{"formula": "Y6Te3Se2", "sg": "C2/m", "case": "P substituting for Se, 1 in 6", "xc": "optPBE-vdW", "density of electronic states g(E) within roughly 0.4 eV on either side of the Fermi level [states/eV per atom]": 0.637}
{"formula": "UWB4", "sg": "Cmmm", "xc": "HSE12", "density of electronic states g(E) within roughly 0.4 eV on either side of the Fermi level [states/eV per atom]": 0.227, "spin polarisation in the vicinity of the Fermi level [%]": -15.56, "maximum local spin moment [μB]": 1.611}
{"formula": "Zr2Ir6B", "sg": "P4/mmm", "case": "Sc substituting for Zr, 1 in 8", "xc": "HISS", "density of electronic states g(E) within roughly 0.4 eV on either side of the Fermi level [states/eV per atom]": 0.238}
{"formula": "corundum-type O3V2", "sg": "R-3c", "case": "Zr_V center, 1 in 16", "xc": "r2SCAN+rVV10", "density of electronic states g(E) within roughly 0.4 eV on either side of the Fermi level [states/eV per atom]": 0.443, "spin polarisation in the vicinity of the Fermi level [%]": 99.14, "total spin magnetic moment of the cell [μB]": 31, "maximum local spin moment [μB]": 1.717}
{"formula": "HfZrNi2Ge4", "sg": "P4mm", "case": "Mn substituting for Ni, 1 in 8", "xc": "r²SCAN", "density of electronic states g(E) within roughly 0.4 eV on either side of the Fermi level [states/eV per atom]": 0.564}
{"formula": "Ag6ZnGa", "sg": "P4/mmm", "xc": "PBEsol", "density of electronic states g(E) within roughly 0.4 eV on either side of the Fermi level [states/eV per atom]": 0.291}
{"formula": "orthorhombic Al2InIr2NiTi3", "sg": "Amm2", "case": "Ni_Ir^{×} center, 27-atom cell", "xc": "HSE06", "density of electronic states g(E) within roughly 0.4 eV on either side of the Fermi level [states/eV per atom]": 0.255}
{"formula": "orthorhombic Cu5NiPt2", "sg": "Pmmm", "xc": "HISS", "density of electronic states g(E) within roughly 0.4 eV on either side of the Fermi level [states/eV per atom]": 0.319}
{"formula": "orthorhombic ordered MgZn1.5Cd0.5Hf", "sg": "Fmmm", "xc": "HSE06", "density of electronic states g(E) within roughly 0.4 eV on either side of the Fermi level [states/eV per atom]": 0.293}
{"formula": "Ca5Ga3", "sg": "Fmmm", "case": "neutral Ca vacancy (site 1 of 3), 32-atom cell", "xc": "PBEsol", "remark": "doubtful: the average over energy may be far from the value at the Fermi level itself, and can even change the other way", "density of electronic states g(E) within roughly 0.4 eV on either side of the Fermi level [states/eV per atom]": 0.879}
{"formula": "tetragonal AlRh9V2", "sg": "P4/mmm", "case": "In_Al center, 1 in 4", "xc": "r²SCAN", "density of electronic states g(E) within roughly 0.4 eV on either side of the Fermi level [states/eV per atom]": 0.763}
{"formula": "orthorhombic ReSe8Ta3", "sg": "Imm2", "xc": "r²SCAN", "density of electronic states g(E) within roughly 0.4 eV on either side of the Fermi level [states/eV per atom]": 0.365}
{"formula": "tetragonal Al2GaY", "sg": "P4/mmm", "xc": "HISS+SOC", "density of electronic states g(E) within roughly 0.4 eV on either side of the Fermi level [states/eV per atom]": 0.282}
{"formula": "monoclinic HgSe6Sn5", "sg": "C2/m", "xc": "r2SCAN+SOC", "density of electronic states g(E) within roughly 0.4 eV on either side of the Fermi level [states/eV per atom]": 0.261}
{"formula": "tetragonal BiPd12Zn3", "sg": "P4/mmm", "case": "Mg_Zn center (site 2 of 2), 1 in 6", "xc": "r2SCAN+SOC", "density of electronic states g(E) within roughly 0.4 eV on either side of the Fermi level [states/eV per atom]": 0.733}
{"formula": "LaIr2CoAl4", "sg": "R-3m", "case": "neutral Al vacancy (13-fold site), 32-atom cell", "xc": "BEEF-vdW", "density of electronic states g(E) within roughly 0.4 eV on either side of the Fermi level [states/eV per atom]": 0.557}